DFT results

Within r²SCAN with semicore states, a Zn atom (bonded to 4 O at 1.92 to 2.06 Å) in amorphous InGaZnO4 (cooled at 3 K/ps) (defect-free, quenched sample 2) (remark: such values missed their lab check; a learned potential made the glass) is found to have a quadrupole coupling C_Q of ⁶⁷Zn of -20.6 MHz.